Simulation summary

According to HSE06 on r²SCAN geometries, an In atom (neighbours O at 2.14, 2.14, 2.20, 2.22 and 2.31 Å; nearest metal Zn at 3.06 Å; 2.12 Å from the defect) at an O vacancy with one H 4.3 Å away (charge 0; as H on metal; the missing O was bonded to 3 Ga; the metals nearest to the vacant site are Ga at 1.7 Å, Zn at 2.0 Å, In at 2.1 Å, Ga at 3.1 Å and Zn at 3.4 Å) in amorphous In-Ga-Zn oxide (In:Ga:Zn = 1:4:1) (remark: not checked against measurements; a learned potential made the glass; this method's Ga and In couplings were 30 to 70% too small in two measured radicals; the isotropic part lacks core polarization; this form is never the stable one in HSE06) has an isotropic hyperfine parameter a for In-115 of 960 MHz, a weakest principal hyperfine coupling to the indium-115 nucleus of 918 MHz, a principal value of A(¹¹⁵In) with the second-largest magnitude of 919 MHz and a ¹¹⁵In hyperfine interaction along the principal axis of strongest coupling of 1044 MHz.

At the r2SCAN level, an In atom (neighbours O at 2.12, 2.14, 2.20, 2.20, 2.21 and 2.25 Å; nearest metal In at 3.19 Å; 5.07 Å from the defect) at an O vacancy with one H 4.2 Å away (charge 0; as H on metal; the missing O was bonded to 2 In and 1 Ga; the metals nearest to the vacant site are Ga at 1.9 Å, Zn at 1.9 Å, Zn at 2.3 Å, In at 3.1 Å and Ga at 3.8 Å) in amorphous oxide with a metal composition of In:Ga:Zn = 1:3:2 (remark: not checked against measurements; a learned potential made the glass; this method's Ga and In couplings were 30 to 70% too small in two measured radicals; the isotropic part lacks core polarization; this form is never the stable one in HSE06) shows an isotropic hyperfine parameter a for In-115 of 86.3 MHz, a weakest principal hyperfine coupling to the indium-115 nucleus of 83.9 MHz, a principal value of A(¹¹⁵In) with the second-largest magnitude of 84.0 MHz and a ¹¹⁵In hyperfine interaction along the principal axis of strongest coupling of 91.2 MHz.

At the HSE06 on r²SCAN geometries level, an In atom (neighbours O at 2.14, 2.14, 2.17, 2.20, 2.25 and 2.25 Å; nearest metal Zn at 2.89 Å; 5.0 Å from the defect) at an O vacancy holding one H (charge 0; as H on metal; the missing O was bonded to 1 In, 1 Ga and 1 Zn; nearest metals Zn at 1.7 Å, Ga at 1.8 Å, In at 2.3 Å, Zn at 3.4 Å and Zn at 3.5 Å) in amorphous In-Ga-Zn oxide (In:Ga:Zn = 5:1:6) (remark: not checked against measurements; a learned potential made the glass; it may ionize in a larger cell; this method's Ga and In couplings were 30 to 70% too small in two measured radicals; the isotropic part lacks core polarization; this form is never the stable one in HSE06) shows an isotropic hyperfine parameter a for In-115 of 85.0 MHz, a weakest principal hyperfine coupling to the indium-115 nucleus of 79.0 MHz, a principal value of A(¹¹⁵In) with the second-largest magnitude of 80.0 MHz and a ¹¹⁵In hyperfine interaction along the principal axis of strongest coupling of 95.0 MHz.

At the LAK on r²SCAN geometries level, an In atom (neighbours O at 2.13, 2.20, 2.23 and 2.27 Å; H at 1.79 Å; nearest metal Ga at 2.97 Å; 1.79 Å from the defect) at an O vacancy with one H 2.7 Å away (charge 0; as H on metal; the missing O was bonded to 1 In, 1 Ga and 2 Zn; the metals nearest to the vacant site are Ga at 1.7 Å, In at 2.0 Å, Zn at 2.8 Å, Zn at 3.0 Å and Zn at 3.0 Å) in amorphous In-Ga-Zn oxide (In:Ga:Zn = 3:1:2) (remark: not checked against measurements; a learned potential made the glass; it may ionize in a larger cell; the isotropic part lacks core polarization; this form is never the stable one in HSE06) shows an isotropic hyperfine parameter a for In-115 of 421 MHz, a weakest principal hyperfine coupling to the indium-115 nucleus of 353 MHz, a principal value of A(¹¹⁵In) with the second-largest magnitude of 358 MHz and a ¹¹⁵In hyperfine interaction along the principal axis of strongest coupling of 551 MHz.

According to LAK on r²SCAN geometries, an In atom (neighbours O at 2.16, 2.17, 2.22 and 2.23 Å; nearest metal Ga at 3.14 Å; 4.79 Å from the defect) with the most spin in its sphere at an O vacancy holding one H (charge 0; as H on metal; the missing O was bonded to 1 In and 2 Ga; nearest metals Ga at 1.9 Å, In at 2.2 Å, Ga at 2.3 Å, Ga at 3.1 Å and Ga at 3.5 Å) in amorphous In-Ga oxide (In:Ga = 1:5) (remark: not checked against measurements; a learned potential made the glass; the isotropic part lacks core polarization; this form is never the stable one in HSE06) has an isotropic hyperfine parameter a for In-115 of 3529 MHz, a weakest principal hyperfine coupling to the indium-115 nucleus of 3447 MHz, a principal value of A(¹¹⁵In) with the second-largest magnitude of 3448 MHz and a ¹¹⁵In hyperfine interaction along the principal axis of strongest coupling of 3691 MHz.

According to r2SCAN, an In atom (neighbours O at 2.07, 2.10, 2.12, 2.15 and 2.29 Å; nearest metal In at 3.21 Å; 3.31 Å from the defect) at an O vacancy with one H 2.4 Å away (charge 0; as H on metal; the missing O was bonded to 2 In, 1 Ga and 1 Zn; the metals nearest to the vacant site are In at 2.0 Å, In at 2.0 Å, In at 2.6 Å, In at 3.3 Å and Ga at 3.5 Å) in amorphous oxide with a metal composition of In:Ga:Zn = 5:1:3 (remark: not checked against measurements; a learned potential made the glass; the structure isn't a minimum in HSE06; it may ionize in a larger cell; this method's Ga and In couplings were 30 to 70% too small in two measured radicals; the isotropic part lacks core polarization; this form is never the stable one in HSE06) has an isotropic hyperfine parameter a for In-115 of 176 MHz, a weakest principal hyperfine coupling to the indium-115 nucleus of 174 MHz, a principal value of A(¹¹⁵In) with the second-largest magnitude of 175 MHz and a ¹¹⁵In hyperfine interaction along the principal axis of strongest coupling of 179 MHz.

At the LAK on r²SCAN geometries level, the metal with the most spin at an O vacancy holding one H (charge 0; with one electron trapped on metals) in amorphous oxide with a metal composition of In:Ga:Zn = 4:2:3 (remark: not checked against measurements; a learned potential made the glass; the isotropic part lacks core polarization; such forms are almost never the stable ones; most sites may ionize in a larger cell; some sites have a separate and much higher structure than the next lower charge's) shows a ¹¹⁵In isotropic hyperfine interaction, mean over 8 In sites of 4058 MHz, a ¹¹⁵In contact hyperfine constant (min over sites where that atom is In, N = 8) of 2249 MHz, a maximum isotropic ¹¹⁵In hyperfine coupling constant among 8 sites where that atom is In of 7033 MHz, a ¹¹⁵In isotropic hyperfine constant a_iso, 1σ over 8 sites where that metal is In of 1752 MHz, an A_iso, ¹¹⁵In (mean, 3 sites bonded to 3 O) of 5181 MHz and an A_iso, ¹¹⁵In (mean, 3 sites bonded to 4 O) of 3851 MHz.

At the r2SCAN level, an In atom (neighbours O at 2.11, 2.13, 2.25, 2.26, 2.27 and 2.50 Å; nearest metal Ga at 3.10 Å; 4.33 Å from the defect) at an O vacancy holding one H (charge 0; as H on metal; the missing O was bonded to 4 Ga; nearest metals Ga at 1.7 Å, Ga at 2.0 Å, Ga at 2.1 Å, Ga at 2.1 Å and Ga at 3.3 Å) in indium gallium oxide (amorphous, 1 In per 2 Ga) (remark: not checked against measurements; a learned potential made the glass; this method's Ga and In couplings were 30 to 70% too small in two measured radicals; the isotropic part lacks core polarization; this form is never the stable one in HSE06) shows an isotropic hyperfine parameter a for In-115 of 189 MHz, a weakest principal hyperfine coupling to the indium-115 nucleus of 186 MHz, a principal value of A(¹¹⁵In) with the second-largest magnitude of 186 MHz and a ¹¹⁵In hyperfine interaction along the principal axis of strongest coupling of 197 MHz.

According to r2SCAN, an In atom (neighbours O at 2.07, 2.11, 2.12, 2.14 and 2.53 Å; nearest metal Ga at 3.05 Å; 4.14 Å from the defect) at an O vacancy with one H 2.1 Å away (charge 0; as H on metal; the missing O was bonded to 1 In, 1 Ga and 2 Zn; the metals nearest to the vacant site are Zn at 1.6 Å, Zn at 1.9 Å, In at 2.2 Å, Ga at 3.0 Å and Ga at 3.5 Å) in amorphous oxide with a metal composition of In:Ga:Zn = 1:1:2 (remark: not checked against measurements; a learned potential made the glass; it may ionize in a larger cell; this method's Ga and In couplings were 30 to 70% too small in two measured radicals; the isotropic part lacks core polarization; this form is never the stable one in HSE06) has an isotropic hyperfine parameter a for In-115 of 105 MHz, a weakest principal hyperfine coupling to the indium-115 nucleus of 103 MHz, a principal value of A(¹¹⁵In) with the second-largest magnitude of 103 MHz and a ¹¹⁵In hyperfine interaction along the principal axis of strongest coupling of 108 MHz.

At the r2SCAN level, an In atom (neighbours O at 2.08, 2.15, 2.18, 2.18, 2.22 and 2.30 Å; nearest metal Zn at 2.93 Å; 4.99 Å from the defect) at an O vacancy holding one H (charge 0; as H on metal; the missing O was bonded to 2 In and 1 Ga; nearest metals In at 1.7 Å, Ga at 2.0 Å, In at 2.2 Å, Zn at 3.8 Å and In at 3.9 Å) in amorphous oxide with a metal composition of In:Ga:Zn = 2:1:1 (remark: not checked against measurements; a learned potential made the glass; it may ionize in a larger cell; this method's Ga and In couplings were 30 to 70% too small in two measured radicals; the isotropic part lacks core polarization; this form is never the stable one in HSE06) shows an isotropic hyperfine parameter a for In-115 of 25.7 MHz, a weakest principal hyperfine coupling to the indium-115 nucleus of 24.5 MHz, a principal value of A(¹¹⁵In) with the second-largest magnitude of 24.7 MHz and a ¹¹⁵In hyperfine interaction along the principal axis of strongest coupling of 27.8 MHz.

At the LAK on r²SCAN geometries level, an In atom (neighbours O at 2.10, 2.12, 2.15, 2.18 and 2.23 Å; nearest metal In at 3.04 Å; 2.2 Å from the defect) at an O vacancy with one H 3.6 Å away (charge 0; as H on metal; the missing O was bonded to 4 In; the metals nearest to the vacant site are In at 2.0 Å, In at 2.2 Å, In at 2.4 Å, In at 2.5 Å and In at 3.5 Å) in indium zinc oxide (amorphous, 5 In per 1 Zn) (remark: not checked against measurements; a learned potential made the glass; it may ionize in a larger cell; the isotropic part lacks core polarization; this form is never the stable one in HSE06) shows an isotropic hyperfine parameter a for In-115 of 780 MHz, a weakest principal hyperfine coupling to the indium-115 nucleus of 738 MHz, a principal value of A(¹¹⁵In) with the second-largest magnitude of 739 MHz and a ¹¹⁵In hyperfine interaction along the principal axis of strongest coupling of 862 MHz.

At the r2SCAN level, an In atom (neighbours O at 2.06, 2.08, 2.09, 2.13 and 2.18 Å; nearest metal Ga at 3.00 Å; 5.25 Å from the defect) at an O vacancy holding one H (charge 0; as H on metal; the missing O was bonded to 1 In and 2 Ga; nearest metals Ga at 1.8 Å, In at 2.1 Å, Ga at 2.8 Å, In at 3.5 Å and Ga at 3.7 Å) in indium gallium oxide (amorphous, 1 In per 1 Ga) (remark: not checked against measurements; a learned potential made the glass; it may ionize in a larger cell; this method's Ga and In couplings were 30 to 70% too small in two measured radicals; the isotropic part lacks core polarization; this form is never the stable one in HSE06) shows an isotropic hyperfine parameter a for In-115 of 100 MHz, a weakest principal hyperfine coupling to the indium-115 nucleus of 99.0 MHz, a principal value of A(¹¹⁵In) with the second-largest magnitude of 99.0 MHz and a ¹¹⁵In hyperfine interaction along the principal axis of strongest coupling of 103 MHz.

According to LAK on r²SCAN geometries, an In atom (neighbours O at 2.09, 2.09, 2.12, 2.25, 2.37 and 2.63 Å; nearest metal Zn at 3.10 Å; 4.82 Å from the defect) at an O vacancy with one H 2.2 Å away (charge 0; as H on metal; the missing O was bonded to 2 In and 1 Ga; the metals nearest to the vacant site are In at 1.7 Å, Ga at 1.9 Å, In at 2.9 Å, Zn at 3.2 Å and In at 3.4 Å) in amorphous oxide with a metal composition of In:Ga:Zn = 3:1:1 (remark: not checked against measurements; a learned potential made the glass; it may ionize in a larger cell; the isotropic part lacks core polarization; this form is never the stable one in HSE06) has an isotropic hyperfine parameter a for In-115 of 156 MHz, a weakest principal hyperfine coupling to the indium-115 nucleus of 153 MHz, a principal value of A(¹¹⁵In) with the second-largest magnitude of 154 MHz and a ¹¹⁵In hyperfine interaction along the principal axis of strongest coupling of 161 MHz.

According to r2SCAN, an In atom (neighbours O at 2.12, 2.17, 2.38, 2.42 and 2.47 Å; nearest metal Ga at 3.01 Å; 2.26 Å from the defect) with the most spin in its sphere at an O vacancy holding one H (charge 0; as H on metal; the missing O was bonded to 2 In, 1 Ga and 1 Zn; nearest metals In at 2.1 Å, Zn at 2.2 Å, In at 2.3 Å, Ga at 3.2 Å and Ga at 3.4 Å) in a-InGaZnO4 model prepared by cooling at 270 K/ps (remark: not checked against measurements; a learned potential made the glass; it may ionize in a larger cell; this method's Ga and In couplings were 30 to 70% too small in two measured radicals; the isotropic part lacks core polarization; this form is never the stable one in HSE06) has an isotropic hyperfine parameter a for In-115 of 6828 MHz, a weakest principal hyperfine coupling to the indium-115 nucleus of 6763 MHz, a principal value of A(¹¹⁵In) with the second-largest magnitude of 6766 MHz and a ¹¹⁵In hyperfine interaction along the principal axis of strongest coupling of 6955 MHz.

According to LAK on r²SCAN geometries, an In atom (neighbours O at 2.07, 2.11, 2.21, 2.21 and 2.29 Å; nearest metal Zn at 3.32 Å; 5.21 Å from the defect) at an O vacancy holding one H (charge 0; as H on metal; the missing O was bonded to 2 In, 1 Ga and 1 Zn; nearest metals Zn at 1.9 Å, Ga at 2.0 Å, In at 2.5 Å, In at 3.0 Å and In at 3.6 Å) in amorphous oxide with a metal composition of In:Ga:Zn = 3:2:1 (remark: not checked against measurements; a learned potential made the glass; it may ionize in a larger cell; the isotropic part lacks core polarization; this form is never the stable one in HSE06) has an isotropic hyperfine parameter a for In-115 of 488 MHz, a weakest principal hyperfine coupling to the indium-115 nucleus of 481 MHz, a principal value of A(¹¹⁵In) with the second-largest magnitude of 481 MHz and a ¹¹⁵In hyperfine interaction along the principal axis of strongest coupling of 501 MHz.